Simulation summary

formula  space group  case  functional  remark  result
zinc blende BAs  -  Pt_B center  DFT-r2SCAN  -  nearest-neighbour Pt–As distance, charge state 0 2.28 Å; Pt off-site displacement, q = 0 0.20 Å; nearest-neighbour Pt–As distance, charge state -1 2.28 Å; Pt off-site displacement, q = -1 0.16 Å
ordered In0.25Al0.75As  P-43m, no. 215  Pt_In center, an ordered alloy  DFT-r2SCAN  this charge state isn't settled  nearest-neighbour Pt–As distance, charge state +1 2.44 Å; Pt off-site displacement, q = +1 0.13 Å; nearest-neighbour Pt–As distance, charge state 0 2.48 Å; Pt off-site displacement, q = 0 0.01 Å; nearest-neighbour Pt–As distance, charge state -1 2.45 Å; Pt off-site displacement, q = -1 0.18 Å